Simulation summary

Q: What does r²SCAN give for YCu3As2 (P-3m1, no. 164)?
A: The volume is 16.2 A^3/atom.

Task: estimate the HSE result for Hf3Zr3Ru4Ir2 (P4/mmm, no. 123) (SL with (m, n) = (1, 1)).
Answer: volume 17.1 A^3/atom